polar orthorhombic (Pca21) Hf₀.₅Zr₀.₅O₂ with Sc on 6.25% of the cation sites and compensating vacancies on 1.56% of the O sites, ε_biax = -1%, (111) film, one Hf₁₅Zr₁₅Sc₂O₆₃ SQS, monodomain, axes: 1 long, 3 along P (P = 0 in fluorite)
functional: r²SCAN
remark: not checked against measurements
piezoelectric modulus e33: -1.22 C/m2
piezoelectric modulus e31: -1.24 C/m2
piezoelectric modulus e32: -1.48 C/m2
piezoelectric modulus e15: -0.18 C/m2
piezoelectric modulus e24: 0.68 C/m2

wurtzite AlN with 25% Zn and 8.33% W on the cation sublattice, σ = 0, monodomain, single SQS configuration, Al₃₂Zn₁₂W₄N₄₈
functional: r²SCAN
remark: not checked against measurements; the gap is narrow, which makes responses unsure
piezoelectric modulus e33: 1.26 C/m2
piezoelectric modulus e31: -0.36 C/m2
piezoelectric modulus e15: -0.23 C/m2
e31,f: -0.78 C/m2